At the GGA-PBEsol level, Zn₂Cd₃MgSe₆ (P3m1) (+2.4% equibiaxial strain in (112̄0)) shows a volume of 26.5 Å³ per atom. According to r2SCAN meta-GGA, Pt2InF8 (C2/m) (remark: doubtful: it includes the strain energy of another functional's geometry) has a formation energy of -1.78 eV per atom. At the r2SCAN+D3(BJ)-ATM level, Na2Cu2ZrTe4 (C2/m) shows a formation energy of -0.78 eV per atom. According to WC, stannite ZnCu₂GeTe₄ (uniaxially strained by +1.5% along [100]) has an energy relative to the unstrained cell of 0.809 meV/atom and a uniaxial stress, positive in tension of 0.648 GPa. At the r2SCAN+SOC level, Ga3AlP2As2 (R3m) shows a formation energy of -0.53 eV per atom. According to r2SCAN meta-GGA, AlSc₂Mg (Fm3̄m) has a density of 2.821 g/cm³, a mean distance to the nearest neighbour of 3.000 Å, a lattice constant a of 6.927 Å and a mean distance from the Sc site to its 8 nearest neighbours of 3.000 Å. At the PET-MAD-S 1.6 (machine-learned potential) level, BaLiCuSi (R3m) shows an elastic constant C44 of 11.71 GPa, a Poisson's ratio (Hill average) of 0.261, a longitudinal speed of sound in a polycrystal of 4.022 km/s, a transverse speed of sound in a polycrystal of 2.288 km/s and an elastic Debye temperature of 269.3 K. According to HSE06+D3(BJ), WNbS2Se2 (P-6m2) has a density of states within about 0.2 eV of the Fermi level of 0.339 states/eV per atom. At the GGA-PBEsol level, MgBa₃O (Pm3̄m) (+2% equibiaxial strain in (001)) (remark: without LO-TO splitting) shows a highest zone-center phonon frequency of 159 cm⁻¹. According to r2SCAN meta-GGA, ordered W₀.₃₇₅Mo₀.₆₂₅ (P4mm) has a resistivity from phonons at 300 K (in the basal plane) of 5.987 μΩ cm, a resistivity from phonons at 300 K (along c) of 7.650 μΩ cm, an electron-phonon coupling constant λ of 0.346 and an electrons' mean free path at 300 K of 13.50 nm. According to rVV10, Al₃Co₄Ge (Pmmm) has a net magnetic moment of 0.19 μB per atom. According to PET-MAD-S 1.6+D3(BJ) (machine-learned potential), Al₂GaIn₂As₅ (Imm2) has a bulk modulus of 64 GPa.